Simulation summary

HSE06 ΔSCF on r²SCAN+rVV10 geometries predicts that a Si atom (bonded to 3 H and Si, and to O of the surface) of intact adsorbed Si2H6 on pristine monoclinic ZrO2(-111) (coverage 0.75 per nm²) (remark: its lab check passed, but had no case like this; at best metastable, as a reacted form is lower) has a Si 2p3/2 binding energy (referenced to the vacuum level of the adsorbate-free surface, calibrated to one measured line) of 105.69 eV.

PBEsol on rescaled r²SCAN geometries gives P migration by the interstitial mechanism in Ta (space group Im-3m) (remark: not checked against measurements) an activation barrier for 3D migration neglecting zero-point vibrational energy of 0.93 eV and an activation energy for three-dimensional migration including r2SCAN zero-point energy of 0.90 eV.

r²SCAN+rVV10//rev-vdW-DF2 gives decomposition of adsorbed SiH(CH3)3 to adsorbed SiH(CH3)2 and adsorbed CH3 on Mo(110) with 5.3 preadsorbed I atoms per nm² (1.12 nm² cell) (remark: the same calculation in rev-vdW-DF2 missed its lab check on clean surfaces' barriers; the barrier may be too high, as the path starts above the reactants' lowest state; the layer rearranges into a higher form than its reference, and a lower one may exist; only an estimate, as no saddle converged) an ETS − EIS, with the adsorbed reactant as initial state of 1.00 eV, a transition-state energy relative to the gas-phase reactant of 0.64 eV and a change in transition-state energy from the clean surface, with both energies relative to the gas of 0.57 eV.

DD-PBE0 on HSE06 geometries predicts that Fe on Si's site in zinc-blende SiGe (space group F-43m) (an ordered alloy, charge -1, spin 5/2, about Td symmetry, nucleus: Si with 4 Ge at 2.39 to 2.40 Å, 7.85 Å from the atom with the most spin, mean of 12 alike) (remark: the ground state is unsure; the isotropic part lacks core polarization) has a ²⁹Si isotropic hyperfine coupling constant of -1.16 MHz and a ²⁹Si dipolar hyperfine coupling T (A∥ = a_iso + 2T) of -0.28 MHz.

DD-r²SCAN predicts that O_{i}-C_{i} in 4H-SiC (space group P63mc, no. 186) (net spin 0 μB at charge +2 and 1 μB at charge +1) (remark: such values missed their lab check) has an energy released on relaxing charge state +2 from the equilibrium geometry of charge state +1 to its own of 0.45 eV, a mean number of phonons emitted (Huang–Rhys factor) on relaxing in charge state +2 from the charge +1 geometry of 5.5, an energy of the effective phonon mode at charge +2, 1D configuration coordinate for the +2/+1 transition of 75 meV, an energy released on relaxing charge state +1 from the equilibrium geometry of charge state +2 to its own of 0.44 eV, a mean number of phonons emitted (Huang–Rhys factor) on relaxing in charge state +1 from the charge +2 geometry of 5.5 and an energy of the effective phonon mode at charge +1, 1D configuration coordinate for the +2/+1 transition of 74 meV.

r²SCAN+rVV10 predicts that polar orthorhombic (Pca21) ZrO2 with Tb on 12.5% of the cation sites and compensating vacancies on 3.12% of the O sites (stress-free, one quasi-random Zr28Tb4O62 cell, single domain, axis 1 the long one and 3 along the polarization as counted from fluorite) (remark: not checked against measurements; a more distorted form of the stress-free polar phase is lower) has a piezoelectric coefficient d33 of -2.3 pm/V, a piezoelectric coefficient d31 of 1.6 pm/V, a piezoelectric coefficient d32 of -3.2 pm/V, a piezoelectric coefficient d15 of 0.6 pm/V, a piezoelectric coefficient d24 of 11.9 pm/V and a d33,f (clamped film, along c) of -2.95 pm/V.

PBEsol on r²SCAN geometries predicts that Cu on Nb's site in NbAl3 (space group I4/mmm) (rich limits set by the pure elements or spontaneous vacancies, ignoring other compounds) (remark: not checked against measurements) has a solution energy of Cu under Nb-rich conditions, relative to bulk Cu of 2.24 eV and a solution energy of Cu under Al-rich conditions, relative to bulk Cu of 0.55 eV.

r²SCAN with semicore states gives an O atom (bonded to 4 In at 2.13 to 2.46 Å) in amorphous In2O3 (defect-free, quenched sample 7) (remark: such values missed their lab check; a learned potential made the glass; the sign means little, as η is near 1) a ¹⁷O quadrupolar coupling constant C_Q of -2.15 MHz.

LAK on r²SCAN geometries predicts that a Ga atom (bonded to 4 O; 2.38 Å from the defect) at interstitial H (charge +1; as a hydroxyl; nearest metals Ga at 2.4 Å, Ga at 2.5 Å, Zn at 2.8 Å, Zn at 2.8 Å and Ga at 3.0 Å) in a-Ga-Zn-O (cation ratio Ga:Zn = 1:1) (remark: such values missed their lab check; a learned potential made the glass; the sign means little, as η is near 1) has a ⁷¹Ga quadrupolar coupling constant C_Q of 8.7 MHz.

r²SCAN+rVV10 gives O_i near the a-SiO2/1L-MoS2 interface (0.1 Å into the monolayer MoS2 from interface 1, bonded to 1 S at charge 0, bonded to 1 S at charge -2) (remark: one site in one model; includes a wider rearrangement of the stack; not converged with the cell's size; a charge may be bound only by the small cell; the same calculation in HSE06 missed its lab check) an effective correlation energy U_eff at charge state -1 of 0.09 eV.

DD-r²SCAN gives an Au_{Hf} center in HfZrO4 (space group Pc, no. 7) (net spin 1 μB at charge 0 and 0 μB at charge -1) a ΔQ (0/-1) of 3.22 amu^½ Å and a largest atom displacement on changing charge state, 0/-1 of 0.41 angstrom.

B3LYP-D4/C-PCM predicts that the second transition state (TS2) on the pathway in which HF2⁻ attacks Si(OH)2F-GeH3 (a cluster representing SiGe) in water and breaks its Si–Ge bond (3 further explicit waters, etchant at 1 mol/L, associative path; at this point: Si-Ge breaks) has a Si–Ge distance to the leaving group of 3.188 angstrom and an imaginary frequency magnitude of 120 cm⁻¹.

DFT (r2SCAN) gives vacancy-assisted diffusion of substitutional Y on Ti sites in tetragonal Ti2CN (space group I41/amd, no. 141) (an ordered alloy) (remark: this method missed its lab check; diffusion in real samples may be far faster) an activation energy of diffusion with equilibrium vacancies, referenced to bulk Ti of 9.88 eV.

DFT (PBEsol) predicts that the band of the rock of CH3 bonded to Al (2 modes per cell) at the reacting site before the step O-AlMe(OiPr)* + H2O → O-Al(OH)(OiPr)* + CH4 (earlier: AlMe2(OiPr) monomer binds at O-H and loses Me as CH4) on amorphous InGaZnO4 surface with 6.9 OH groups per nm² (1.2 nm² cell) (remark: not checked against measurements; one small patch, and a learned potential made the glass; rough, from few k-points) has a total in-plane IR intensity per cell (both components added) of 150 km/mol.

DD-r²SCAN + one-dimensional multiphonon theory with HSE06 coupling predicts that a N_{O} center in orthorhombic HfO2 (space group Pca21, no. 29) (on the O site with 3 Hf neighbours at a mean 2.10 Å, net spin 0 μB at charge +3 and 1 μB at charge +2) (remark: it has rearranged away from the named sites; a lower electronic state was found; the carrier changes its orbital on the way; one vibration describes it poorly; from an extrapolated curve; near or past the s-wave limit, so it only shows fast capture; such values missed their lab check badly, and real capture can be far faster) has an electron capture cross-section σn at room temperature via direct multiphonon emission, defect charge q = +3 before capture of 2.6e-13 cm².

DFT (r2SCAN) gives a Zn_{Al} center in AlAs (charge -1, atom: As with 3 Al at 2.43 Å and 1 Zn at 2.46 Å, 2.5 Å from the defect) a net Bader charge on As in the ground state of -1.78 e and a Bader charge difference Δq of As (defective minus pristine crystal) of 0.24 e.

LAK on r²SCAN+rVV10 geometries gives MoTe2 (2H polytype, P63/mmc) containing 2.6×10²⁰ I atoms per cm³ on 1% of its Te lattice sites (bulk layered crystal, periodic array of neutral dopants, at the undoped r2SCAN+rVV10 lattice, no spin-orbit coupling) (remark: not checked against measurements) a free-electron density normalized to the dopant density (n/N_dop) of 1.

rev-vdW-DF2 predicts that an ordered monolayer of the thiol C12H10S (R-SH → RS* + ½ H2, R = biphenyl-4-yl) on clean Ni(111) (3.85 molecules per nm², 2 per cell) (remark: this kind of calculation missed its lab check) has a SAM thickness (uncoated surface's top atom to molecules' top atom, H atoms excluded) of 8.7 angstrom.

DD-PBE0 on HSE06 geometries predicts that Zr_{Al}-Si_{Al} in α-Al2O3 (charge -1, spin 1/2, about C1 symmetry, nucleus: Zr with 6 O at 2.10 to 2.23 Å, part of the defect and with the most spin) (remark: not checked against measurements; this charge is never the stable one) has a quadrupolar coupling constant of ⁹¹Zr of 28.7 MHz.

HSE06 ΔSCF on r²SCAN geometries gives the metal atom (of those within 4 Å) whose 1s level changes most at interstitial H (charge +1) in a-InGaZnO (In:Ga:Zn = 2:1:3) (remark: not checked against measurements; a learned potential made the glass; without the cell's charged background, about 0.2 eV higher per unit of positive charge; some sites include a lasting rearrangement of the glass) a mean In 3d core-level binding-energy shift over the 6 sites bonded to 5 O (relative to the In mean in the defect-free film) of 0.32 eV and a mean In 3d core-level binding-energy shift over the 5 sites bonded to 6 O (relative to the In mean in the defect-free film) of 0.04 eV.

hybrid DFT (HSE06) gives a Si_{P} center in GaP (charge 0, spin 1/2, about Cs symmetry, nucleus: Si with 4 Ga at 2.36 to 2.45 Å, part of the defect and with the most spin) (remark: probably depends on the cell's size; sensitive to the k-mesh; the isotropic part lacks core polarization) a ²⁹Si HFC Axx (principal value of smallest magnitude) of 28.6 MHz, an intermediate-magnitude principal value of the ²⁹Si hyperfine tensor of 29.0 MHz and a ²⁹Si principal hyperfine coupling constant of largest magnitude of -60.9 MHz.

rev-vdW-DF2 gives an adsorbed Pt adatom on a free-standing pentagonal PdSe2 sheet one layer thick (remark: the same atoms are lower as another defect; depends on the cell's size; not checked against measurements) a binding energy of the free neutral atom to the sheet (positive if bound) of 4.14 eV.

DFT (r2SCAN) gives Se at the Cu(111)/TiN(111) coincidence interface with N-terminated TiN (most stable site, one solute atom per 0.66 nm², matched at 4:3 surface cells, rotated by 30°, TiN strained by -2.4% and -2.4%) (remark: an idealized interface, with no sites tried inside the TiN) a distance from the Se solute to the nearest Cu atom of 2.46 angstrom, a QTAIM charge of the Se solute of -0.52 e and a Voronoi cell volume of the Se solute of 12.2 Å³.

rev-vdW-DF2//r²SCAN+rVV10 predicts that the etch step (*Si)2(*SiH)Si(OH) + HBr(g) → (*Si)2(*SiH)SiBr + H2O(g) (HBr replacing OH) on half-OH, half-H terminated Si(100)-(2×1) surface (one of each per dimer, every OH on the same side of the row) (1.18 nm² cell) (remark: not checked against measurements; a proton is already shared or passed in the adsorbed state; the surface is metastable, as it has a lower form) has a pre-reaction adsorption energy, negative for a bound state of -0.50 eV.

DFT (PBEsol) predicts that Pca2₁ Hf0.5Zr0.5O2 with Ba on 3.12% and W on 3.12% of the cation sites (stress-free, one quasi-random Hf15Zr15BaWO64 cell, single domain, axis 1 the long one and 3 along the polarization as counted from fluorite) (remark: not checked against measurements) has an elastic stiffness constant C44 of 81 GPa, an elastic stiffness constant C55 of 77 GPa and an elastic stiffness constant C66 of 114 GPa.

HISS gives a •In≡P2O dangling bond with an added H, near the Al2O3/InP(001) interface with In termination (0.3 Å into the InP from interface 2, the lower cation-terminated (001) face of InP against Al2O3) (remark: one site in one model; the defect moves or rebonds away from this site; a lower structure may be missing; a form with H as a separate proton is probably lower; not checked against measurements) a binding energy of H in the p-type limit (EF at the InP VBM, free-atom reference, positive if bound) of 0.87 eV.

RPBE//rev-vdW-DF2 gives the reaction HCOOH* + Br* → HCOO* + HBr* on W(110) (remark: not checked against measurements) a surface reaction energy ΔE, each adsorbate in its own cell of 1.34 eV.

DFT (r2SCAN) predicts that Ca/Sn co-substituted wurtzite GaN with cation-site fractions of 16.7% Ca and 16.7% Sn (stress-free, one quasi-random Ga32Ca8Sn8N48 cell, uniform polarization reversal through the layered hexagonal structure) (remark: the same calculation in r2SCAN+rVV10 missed its lab check; real films switch at far lower fields) has an intrinsic Ec from the steepest slope of the path (forward) of 31.5 MV/cm and an intrinsic Ec from the steepest slope of the path (backward) of 30.6 MV/cm.

ωB97M-V/SMD//B3LYP-D4 gives the aqueous cleavage of the Si-N bond of SiF3-NHSiH3 (a cluster model of silicon nitride) by acid hydrolysis with H3O⁺ (no further explicit waters, etchant at 1 mol/L, associative path) (remark: this method missed its lab check; with so few waters the separated reactants lie too high, so the etchant seems too reactive) an electronic energy of the reactant complex relative to the isolated reactants of -13.8 kJ mol⁻¹, an electronic energy of the first saddle point (Si–O bond formation) measured from the separated reactants of -13.4 kJ mol⁻¹, an electronic energy of INT (adduct) relative to infinitely separated reactants of -63.8 kJ mol⁻¹, an electronic energy of TS2 (Si-N bond cleavage and H transfer) relative to the separated reactants of 39.3 kJ mol⁻¹ and an E_elec(PC) rel. to isolated reactants of -116.0 kJ mol⁻¹.

r²SCAN+rVV10 on rescaled rev-vdW-DF2 geometries gives substitutional Pt on a top-layer Si site of the Mo/Si-terminated tetragonal MoSi2(110) surface (remark: the same calculation in rev-vdW-DF2 missed its lab check on pure metals) a substitution energy E_sub (Pt on the Si site, elemental solid reference states) of -0.51 eV and a solute segregation energy (zero at the corresponding site 4.5 Å deep, negative where this site is more stable) of -3.03 eV.

TASK on r²SCAN geometries predicts that α-Ga2O3 (R-3c) with Si on 6.25% of the Ga sites (2.6×10²¹ cm⁻³) (periodic array of neutral dopants, at the undoped r2SCAN lattice, no spin-orbit coupling) (remark: not checked against measurements) has a Fermi energy measured from the bottom of the conduction band for rigid filling of the undoped host bands with as many electrons of 1.726 eV and a density of states at the Fermi energy for a rigid-band model of the pristine host with equal electron density of 3.1e+21 per eV per cm³.

rev-vdW-DF2 gives Co/Si-terminated CoSi(100) with one Si atom 3.0 Å below the surface replaced by Zr (remark: this method missed its lab check on pure metals) a solute segregation energy (zero at the corresponding site 4.4 Å deep, negative where this site is more stable) of -0.17 eV.